Relaxed structures from a DFT study of NH2NH adsorbed on Ru(0001) precovered with 2.9 CH2CHCH2 per nm²

They can include metastable forms and reference structures, such as a clean host or a free molecule. Learned potentials proposed many of the starting structures, and made any amorphous part.

A slab (C9H18N2Ru64), relaxed in rev-vdW-DF2 with the first 32 atoms held:
93
Lattice="10.8425 0 0 -5.4212 9.3898 0 0 0 22.5" pbc="T T F"
Ru 0 1.565 6
Ru 2.711 1.565 6
Ru 5.421 1.565 6
Ru 8.132 1.565 6
Ru -1.355 3.912 6
Ru 1.355 3.912 6
Ru 4.066 3.912 6
Ru 6.777 3.912 6
Ru -2.711 6.26 6
Ru 0 6.26 6
Ru 2.711 6.26 6
Ru 5.421 6.26 6
Ru -4.066 8.607 6
Ru -1.355 8.607 6
Ru 1.355 8.607 6
Ru 4.066 8.607 6
Ru 1.355 0.783 8.138
Ru 4.066 0.783 8.138
Ru 6.777 0.783 8.138
Ru 9.487 0.783 8.138
Ru 0 3.13 8.138
Ru 2.711 3.13 8.138
Ru 5.421 3.13 8.138
Ru 8.132 3.13 8.138
Ru -1.355 5.477 8.138
Ru 1.355 5.477 8.138
Ru 4.066 5.477 8.138
Ru 6.777 5.477 8.138
Ru -2.711 7.825 8.138
Ru 0 7.825 8.138
Ru 2.711 7.825 8.138
Ru 5.421 7.825 8.138
Ru 0.006 1.553 10.261
Ru 2.716 1.557 10.259
Ru 5.436 1.557 10.267
Ru 8.136 1.565 10.269
Ru -1.35 3.902 10.27
Ru 1.369 3.917 10.268
Ru 4.073 3.918 10.285
Ru 6.781 3.901 10.252
Ru -2.709 6.245 10.254
Ru 0.007 6.251 10.258
Ru 2.719 6.261 10.257
Ru 5.425 6.26 10.264
Ru -4.069 8.607 10.274
Ru -1.327 8.6 10.264
Ru 1.356 8.604 10.294
Ru 4.067 8.597 10.267
Ru 4.017 0.771 12.341
Ru 9.512 0.791 12.307
Ru -0.004 3.088 12.295
Ru 2.716 3.13 12.334
Ru 5.44 3.138 12.319
Ru -1.376 5.465 12.328
Ru 6.803 5.5 12.291
Ru -2.724 7.784 12.279
Ru 2.72 7.831 12.327
Ru 1.398 0.791 12.362
Ru 6.8 0.766 12.373
Ru 8.156 3.15 12.401
Ru 1.341 5.449 12.367
Ru 4.119 5.468 12.371
Ru -0.017 7.811 12.385
Ru 5.435 7.845 12.401
N 2.727 0.988 14.019
C 6.854 2.499 14.338
H -1.169 5.689 14.322
C -0.159 6.2 14.29
N 2.729 2.387 14.406
H 5.866 3.039 14.373
C 4.255 7.042 14.408
C 6.79 1.067 14.512
C 0.987 5.349 14.497
C 4.403 5.605 14.508
H 3.224 7.452 14.504
C -0.178 7.612 14.54
C 8.01 3.314 14.566
C 5.332 7.975 14.567
H 2.705 0.372 14.844
H 0.734 4.327 14.809
H 5.833 0.69 14.884
H 1.882 2.621 14.942
H 7.831 4.352 14.867
H 5.391 5.288 14.873
H -1.134 8.036 14.869
H 5.066 8.991 14.877
H 7.66 0.615 15.01
H 3.569 2.623 14.953
H 3.585 5.058 14.986
H 6.254 7.591 15.02
H 8.857 2.841 15.074
H 1.796 5.793 15.088
H 0.693 8.013 15.067

A slab (C9H18N2Ru64), relaxed in rev-vdW-DF2 with the first 32 atoms held:
93
Lattice="10.8425 0 0 -5.4212 9.3898 0 0 0 22.5" pbc="T T F"
Ru 0 1.565 6
Ru 2.711 1.565 6
Ru 5.421 1.565 6
Ru 8.132 1.565 6
Ru -1.355 3.912 6
Ru 1.355 3.912 6
Ru 4.066 3.912 6
Ru 6.777 3.912 6
Ru -2.711 6.26 6
Ru 0 6.26 6
Ru 2.711 6.26 6
Ru 5.421 6.26 6
Ru -4.066 8.607 6
Ru -1.355 8.607 6
Ru 1.355 8.607 6
Ru 4.066 8.607 6
Ru 1.355 0.783 8.138
Ru 4.066 0.783 8.138
Ru 6.777 0.783 8.138
Ru 9.487 0.783 8.138
Ru 0 3.13 8.138
Ru 2.711 3.13 8.138
Ru 5.421 3.13 8.138
Ru 8.132 3.13 8.138
Ru -1.355 5.477 8.138
Ru 1.355 5.477 8.138
Ru 4.066 5.477 8.138
Ru 6.777 5.477 8.138
Ru -2.711 7.825 8.138
Ru 0 7.825 8.138
Ru 2.711 7.825 8.138
Ru 5.421 7.825 8.138
Ru 0.01 1.556 10.291
Ru 2.715 1.557 10.256
Ru 5.429 1.558 10.262
Ru 8.144 1.558 10.265
Ru -1.332 3.9 10.263
Ru 1.357 3.915 10.263
Ru 4.081 3.919 10.268
Ru 6.783 3.899 10.265
Ru -2.702 6.25 10.255
Ru 0.015 6.253 10.257
Ru 2.727 6.26 10.282
Ru 5.435 6.251 10.254
Ru -4.064 8.604 10.274
Ru -1.342 8.596 10.259
Ru 1.375 8.6 10.271
Ru 4.075 8.605 10.267
Ru 4.018 0.799 12.335
Ru 9.501 0.791 12.331
Ru 0.01 3.106 12.32
Ru 2.721 3.145 12.321
Ru 8.11 3.154 12.328
Ru 1.358 5.49 12.328
Ru 6.791 5.482 12.306
Ru -2.617 7.786 12.344
Ru -0.014 7.838 12.328
Ru 2.721 7.807 12.312
Ru 6.824 0.736 12.386
Ru 1.421 0.794 12.367
Ru 5.511 3.109 12.359
Ru -1.325 5.427 12.371
Ru 4.081 5.485 12.377
Ru 5.441 7.834 12.395
N 2.745 1.043 14.026
C 6.708 2.778 14.237
C -1.373 7.378 14.219
C 7.803 0.478 14.346
H 7.781 3.16 14.331
C -0.198 5.117 14.266
H -0.327 7.824 14.338
N 2.731 2.445 14.389
H 0.79 5.636 14.404
C 5.393 6.404 14.385
H 8.804 0.958 14.475
C 6.651 1.328 14.48
C 4.18 5.629 14.53
H 6.35 5.836 14.46
C -1.376 5.931 14.469
C 5.485 7.826 14.561
H -0.209 4.119 14.727
H 2.329 8.872 14.804
H 2.746 0.447 14.867
H 1.882 2.684 14.919
H 3.572 2.7 14.926
H 6.128 3.418 14.923
H -2.017 7.972 14.889
H -4.396 8.219 14.905
H 5.763 0.927 14.981
H 4.317 4.629 14.956
H -2.211 5.505 15.037
H 3.332 6.164 14.975
H 4.623 8.318 15.023

A slab (C9H18N2Ru64), relaxed in rev-vdW-DF2 with the first 32 atoms held:
93
Lattice="10.8425 0 0 -5.4212 9.3898 0 0 0 22.5" pbc="T T F"
Ru 0 1.565 6
Ru 2.711 1.565 6
Ru 5.421 1.565 6
Ru 8.132 1.565 6
Ru -1.355 3.912 6
Ru 1.355 3.912 6
Ru 4.066 3.912 6
Ru 6.777 3.912 6
Ru -2.711 6.26 6
Ru 0 6.26 6
Ru 2.711 6.26 6
Ru 5.421 6.26 6
Ru -4.066 8.607 6
Ru -1.355 8.607 6
Ru 1.355 8.607 6
Ru 4.066 8.607 6
Ru 1.355 0.783 8.138
Ru 4.066 0.783 8.138
Ru 6.777 0.783 8.138
Ru 9.487 0.783 8.138
Ru 0 3.13 8.138
Ru 2.711 3.13 8.138
Ru 5.421 3.13 8.138
Ru 8.132 3.13 8.138
Ru -1.355 5.477 8.138
Ru 1.355 5.477 8.138
Ru 4.066 5.477 8.138
Ru 6.777 5.477 8.138
Ru -2.711 7.825 8.138
Ru 0 7.825 8.138
Ru 2.711 7.825 8.138
Ru 5.421 7.825 8.138
Ru -2.71 6.245 10.247
Ru 0 1.551 10.261
Ru 2.714 1.558 10.257
Ru 5.423 1.553 10.26
Ru 8.129 1.563 10.275
Ru -1.357 3.905 10.261
Ru 1.36 3.913 10.281
Ru 4.077 3.911 10.27
Ru 6.778 3.901 10.26
Ru 0.011 6.256 10.271
Ru 2.717 6.259 10.259
Ru 5.43 6.254 10.268
Ru -4.067 8.602 10.267
Ru -1.336 8.602 10.284
Ru 1.358 8.599 10.262
Ru 4.072 8.597 10.286
Ru 9.507 0.757 12.305
Ru -0.017 3.119 12.295
Ru 2.727 3.146 12.336
Ru 5.415 3.145 12.31
Ru -1.362 5.44 12.295
Ru 4.067 5.467 12.306
Ru -2.716 7.798 12.293
Ru 2.724 7.815 12.313
Ru 1.395 0.806 12.353
Ru 4.016 0.791 12.355
Ru 6.777 0.759 12.362
Ru 8.155 3.09 12.413
Ru 1.356 5.455 12.393
Ru 6.759 5.459 12.361
Ru -0.042 7.779 12.38
Ru 5.408 7.826 12.414
N 2.707 1.013 14.029
N 2.709 2.415 14.404
C 6.577 7.216 14.38
H -3.287 7.747 14.449
C 6.876 1.002 14.501
C 7.219 2.416 14.487
C 6.645 5.77 14.496
C 1.096 6.839 14.457
C -0.226 7.412 14.505
C 8.561 2.894 14.56
C 1.361 5.431 14.559
H 1.949 7.523 14.605
C 5.398 7.998 14.592
H 6.412 3.133 14.697
H 9.333 2.152 14.811
H -1.016 6.705 14.806
H 2.706 0.41 14.864
H 7.656 0.353 14.926
H 5.886 0.791 14.923
H 1.858 2.664 14.928
H 3.55 2.655 14.946
H 2.36 5.157 14.918
H 5.747 5.314 14.938
H 5.517 9.042 14.895
H -2.089 3.876 14.996
H 0.551 4.815 14.972
H 7.568 5.398 14.956
H -0.332 8.387 14.987
H 4.543 7.489 15.052

A slab (C9H18N2Ru64), relaxed in rev-vdW-DF2 with the first 32 atoms held:
93
Lattice="10.8425 0 0 -5.4212 9.3898 0 0 0 22.5" pbc="T T F"
Ru 0 1.565 6
Ru 2.711 1.565 6
Ru 5.421 1.565 6
Ru 8.132 1.565 6
Ru -1.355 3.912 6
Ru 1.355 3.912 6
Ru 4.066 3.912 6
Ru 6.777 3.912 6
Ru -2.711 6.26 6
Ru 0 6.26 6
Ru 2.711 6.26 6
Ru 5.421 6.26 6
Ru -4.066 8.607 6
Ru -1.355 8.607 6
Ru 1.355 8.607 6
Ru 4.066 8.607 6
Ru 1.355 0.783 8.138
Ru 4.066 0.783 8.138
Ru 6.777 0.783 8.138
Ru 9.487 0.783 8.138
Ru 0 3.13 8.138
Ru 2.711 3.13 8.138
Ru 5.421 3.13 8.138
Ru 8.132 3.13 8.138
Ru -1.355 5.477 8.138
Ru 1.355 5.477 8.138
Ru 4.066 5.477 8.138
Ru 6.777 5.477 8.138
Ru -2.711 7.825 8.138
Ru 0 7.825 8.138
Ru 2.711 7.825 8.138
Ru 5.421 7.825 8.138
Ru -1.345 3.907 10.249
Ru 6.782 3.905 10.231
Ru 0.002 1.554 10.29
Ru 2.716 1.563 10.261
Ru 5.424 1.56 10.295
Ru 8.136 1.557 10.272
Ru 1.352 3.916 10.266
Ru 4.071 3.92 10.276
Ru -2.702 6.258 10.272
Ru 0.001 6.257 10.265
Ru 2.702 6.256 10.285
Ru 5.441 6.273 10.272
Ru -4.067 8.616 10.253
Ru -1.341 8.612 10.263
Ru 1.36 8.608 10.257
Ru 4.085 8.605 10.271
Ru -0.012 3.132 12.316
Ru 2.713 3.134 12.332
Ru 8.135 3.145 12.29
Ru 5.448 3.154 12.32
Ru 4.062 5.523 12.314
Ru -2.696 7.814 12.288
Ru -0.021 7.85 12.3
Ru 2.688 7.839 12.306
Ru 1.397 0.776 12.359
Ru 4.028 0.765 12.37
Ru 6.756 0.793 12.389
Ru 9.508 0.801 12.381
Ru -1.351 5.496 12.376
Ru 1.36 5.508 12.385
Ru 6.799 5.456 12.388
Ru 5.405 7.768 12.384
N 2.71 0.991 14.027
C 5.009 6.591 14.24
C 6.397 4.446 14.3
H 4.12 5.885 14.321
C 8.13 0.1 14.39
N 2.714 2.394 14.405
H 5.447 3.855 14.388
C 0.098 4.851 14.403
C 9.388 0.786 14.543
H 0.072 3.739 14.488
C -1.172 5.519 14.533
C 6.275 5.879 14.462
H 2.741 8.377 14.453
C 6.835 0.705 14.552
C 1.369 5.501 14.551
H 7.228 3.94 14.802
H 6.03 0.045 14.893
H 10.234 0.202 14.918
H 2.714 0.38 14.854
H 3.563 2.624 14.942
H 2.206 4.898 14.917
H -1.124 6.535 14.944
H 4.777 7.413 14.935
H 6.823 1.692 15.031
H 9.324 1.79 14.982
H 1.878 2.625 14.962
H -1.973 4.918 14.97
H 7.066 6.403 15.007
H 1.34 6.505 14.992

A slab (C9H18N2Ru64), relaxed in rev-vdW-DF2 with the first 32 atoms held:
93
Lattice="10.8425 0 0 -5.4212 9.3898 0 0 0 22.5" pbc="T T F"
Ru 0 1.565 6
Ru 2.711 1.565 6
Ru 5.421 1.565 6
Ru 8.132 1.565 6
Ru -1.355 3.912 6
Ru 1.355 3.912 6
Ru 4.066 3.912 6
Ru 6.777 3.912 6
Ru -2.711 6.26 6
Ru 0 6.26 6
Ru 2.711 6.26 6
Ru 5.421 6.26 6
Ru -4.066 8.607 6
Ru -1.355 8.607 6
Ru 1.355 8.607 6
Ru 4.066 8.607 6
Ru 1.355 0.783 8.138
Ru 4.066 0.783 8.138
Ru 6.777 0.783 8.138
Ru 9.487 0.783 8.138
Ru 0 3.13 8.138
Ru 2.711 3.13 8.138
Ru 5.421 3.13 8.138
Ru 8.132 3.13 8.138
Ru -1.355 5.477 8.138
Ru 1.355 5.477 8.138
Ru 4.066 5.477 8.138
Ru 6.777 5.477 8.138
Ru -2.711 7.825 8.138
Ru 0 7.825 8.138
Ru 2.711 7.825 8.138
Ru 5.421 7.825 8.138
Ru 2.725 6.262 10.246
Ru 0.004 1.546 10.256
Ru 2.714 1.556 10.255
Ru 5.433 1.556 10.262
Ru 8.134 1.561 10.263
Ru -1.355 3.9 10.264
Ru 1.368 3.921 10.266
Ru 4.074 3.92 10.286
Ru 6.778 3.899 10.259
Ru -2.701 6.244 10.265
Ru 0.024 6.261 10.277
Ru 5.43 6.259 10.267
Ru -4.064 8.597 10.293
Ru -1.338 8.606 10.252
Ru 1.357 8.604 10.298
Ru 4.071 8.598 10.264
Ru 4.006 0.796 12.339
Ru 9.521 0.791 12.303
Ru -0.007 3.079 12.281
Ru 2.708 3.139 12.324
Ru 5.433 3.14 12.324
Ru -1.333 5.439 12.313
Ru 6.782 5.475 12.299
Ru -2.698 7.782 12.305
Ru 2.718 7.832 12.317
Ru 1.39 0.789 12.368
Ru 6.813 0.765 12.376
Ru 8.147 3.14 12.389
Ru 1.288 5.457 12.364
Ru 4.086 5.466 12.38
Ru -0.003 7.817 12.437
Ru 5.447 7.827 12.402
N 2.696 1.03 14.022
H -0.885 5.171 14.33
C 0.182 5.544 14.251
N 2.673 2.429 14.399
C 6.895 2.424 14.357
H 5.871 2.877 14.417
C 4.168 7.048 14.399
C -0.901 7.828 14.445
C 6.965 0.988 14.518
C 7.991 3.329 14.546
C 4.076 5.614 14.54
C 0.254 6.988 14.504
H -1.891 7.34 14.541
H 3.211 7.615 14.461
C 5.364 7.821 14.571
H 7.731 4.354 14.841
H 2.67 0.419 14.85
H 7.912 0.625 14.941
H 1.806 2.658 14.907
H 0.763 4.89 14.922
H 3.119 5.238 14.918
H -0.85 8.804 14.93
H 5.24 8.855 14.911
H 6.09 0.521 14.978
H 3.496 2.684 14.964
H 8.882 2.933 15.045
H 4.949 5.136 15.005
H 6.218 7.301 15.024
H 1.147 7.379 15.002
